Simulation summary

Compound & Symmetry & Case & Functional & Result \\
\hline
Cs$_{3}$MgH$_{5}$ & I4/mcm & Mg-site Bi (BiMg), 1 out of 4 & HSE06 & computed gap between filled and empty levels 1.437 eV; net spin moment of the cell 1 μB; largest spin moment on one atom 0.249 μB \\
TaNb$_{7}$As$_{3}$P$_{5}$ & C2 & - & HSE06 & computed gap between filled and empty levels 0.000 eV \\